{"formula": "rhombohedral RbYSe2", "sg": "R-3m, no. 166", "xc": "r2SCAN+rVV10", "theoretical E_g [eV]": 2.28}
{"formula": "tetragonal ZrSnTe", "sg": "P4/nmm, no. 129", "xc": "DFT-PBEsol", "ρ_ph(300 K) along the most conductive axis [micro-ohm cm]": 21.23, "maximum-to-minimum directional resistivity ratio": 7.55, "Ziman resistivity ρ_e-ph at T = 77 K [micro-ohm cm]": 4.84, "phonon-limited temperature coefficient of resistivity α (300 K) [% per K]": 0.36, "Drude transport lifetime τ_tr at T = 300 K [fs]": 29.0, "unscreened plasma energy ħω_p calculated with the PBEsol functional [eV]": 2.38}